First-principles data

r2SCAN+rVV10 run on a single Hf adatom on bare CoSi2(111), ending in a Si-Co-Si trilayer finished: adatom–Co bond length (shortest) at the lowest-barrier diffusion transition state = 2.24 Å, height above the topmost atom of the clean surface at the saddle point of the lowest-barrier hop = 1.41 Å, Bader charge at the saddle point of the lowest-barrier hop = 1.26 e, absolute Hirshfeld spin moment of the adatom at the saddle point of the easiest hop = 0.00 Bohr magnetons